Computed values

Crystal & System & Method & Remark & Result \\
\hline
otherwise H-covered Si(110) & band of the bend of SiH bonded to three Si (8 modes per cell) at the reacting site after the step BCl3(g) → BCl2* + Cl* (at two bonded surface atoms (bare Si and bare Si)), 1.3 nm² cell & PBEsol & the product may have lower forms & intensity-weighted harmonic frequency ΣI_iω_i/ΣI_i 594 1/cm \\
α-cristobalite SiO2(101) with a single-silanol density of 4.9 nm⁻² & band of the Si-O stretch of OH bonded to Si (mixed with the bend of OH bonded to Si; motion of the slab's own bonds; 5 modes per cell) at the reacting site before the step O-H* + BCl3 → O-BCl2* + HCl, simulation cell of 1.6 nm² & PBEsol & such values missed their lab check in r2SCAN+rVV10 & intensity-weighted harmonic frequency ΣI_iω_i/ΣI_i 905 1/cm \\
a-Si3N4 surface model with NH2 and NH terminations (areal densities of 4.3 and 4.3 nm⁻², respectively) & band of the rock of CH3 bonded to Si (mixed with the antisymmetric Si-N stretch of N bonded to three Si; skeletal bend at Si bonded to three C and N; the 2nd highest in wavenumber of 4 such; one mode per cell) at the reacting site after the step N-H* + SiMe3(NMe2) → N-SiMe3* + HNMe2, simulation cell of 1.2 nm² & PBEsol & such values missed their lab check in r2SCAN+rVV10; one small patch, and a learned potential made the glass; the product may have lower forms & harmonic vibrational frequency 768 1/cm \\